Antimony at the tin position (SbSn) in ordered Sn0.875Ge0.125O2 in Immm (site 2a at 0 0 0) was studied in DD-RSH-CAM, where its transition level above valence band (+1/0) equals 4.13 eV and its transition level below conduction band (+1/0) equals 0.02 eV.